- the reaction Pt(CH2CHCH2)* + O* → Pt* + CH2CH(CH2)O* on Pt(111): rev-vdW-DF2 (remark: the saddle has no imaginary mode on a rigid slab; the saddle is only one stage's, and another may be higher; the barrier may be too low, as DFT didn't follow the whole path; DFT didn't follow the whole path) Pt-C distance in the transition state (breaking bond) 2.33 Å, C-O distance in the transition state (forming bond) 1.52 Å, net Bader charge on the adsorbate in the transition state -0.45 e, zero-point correction to the forward barrier -0.03 eV